HSE06 hybrid DFT run on diamond cubic Si (space group Fd-3m), In on Si's site next to interstitial Co, in its lowest form at each charge finished: relaxation volume (charge 0) = 14.7 Å³, slope of the formation energy with tensile biaxial strain in the (001) plane (charge 0) = -113 meV/%, slope of the formation energy with tensile strain under uniaxial stress along [110] (charge 0, minimum over orientations) = -66 meV/%, slope of the formation energy with tensile strain under uniaxial stress along [110] (charge 0, maximum over orientations) = -40 meV/%